Formula, Symmetry, System, lab value, Functional, Result
wurtzite zinc sulfide, -, biaxially strained by -0.5% in the (0001) plane, unstrained ZnS (phase not stated): electronic permittivity 5.13 (square of refractive index), PBE, lowest optical phonon frequency at Γ (imaginary shown as negative) 67.51 cm-1; average electronic part of the relative permittivity 5.845
Hf₂VCN₂, P3m1, -, -, PET-OMAD-S (machine-learned potential), mean atomic volume 10.6 Å^3/atom